Calculated properties

[r2SCAN+rVV10] PuCdK2S4 (P2/m): nearest neighbours (Pu–S) = 2.69 Å, nearest neighbours (Cd–S) = 2.74 Å, nearest neighbours (K–S) = 3.10 Å
[DFT-r2SCAN] RuAg3Sr2O6 (C2/m): nearest neighbours (Ru–O) = 1.97 Å, nearest neighbours (Ag–O) = 2.05 Å, nearest neighbours (Sr–O) = 2.48 Å
[DFT-r2SCAN] GaNiSi (P4/nmm): nearest neighbours (Ni–Si) = 2.30 Å, nearest neighbours (Ni–Ga) = 2.46 Å
[r2SCAN+rVV10] BiLa3N (Pm-3m): nearest neighbours (La–N) = 2.55 Å, nearest neighbours (La–Bi) = 3.60 Å
[DFT-r2SCAN] Zn2Au5Sr4 (P2/m): nearest neighbours (Zn–Zn) = 2.45 Å, nearest neighbours (Au–Zn) = 2.54 Å, nearest neighbours (Au–Au) = 2.76 Å, nearest neighbours (Sr–Au) = 3.18 Å
[r2SCAN+U] Nb4Fe2BaO14 (P-1): nearest neighbours (Nb–O) = 1.81 Å, nearest neighbours (Fe–O) = 1.97 Å, nearest neighbours (Ba–O) = 2.70 Å
[DFT-r2SCAN] Ga2Pt9Rh (P4/mmm): nearest neighbours (Pt–Ga) = 2.75 Å, nearest neighbours (Pt–Pt) = 2.75 Å, nearest neighbours (Rh–Pt) = 2.77 Å
[DFT-r2SCAN] PtCuF6 (P-1): nearest neighbours (Cu–F) = 1.90 Å, nearest neighbours (Pt–F) = 1.95 Å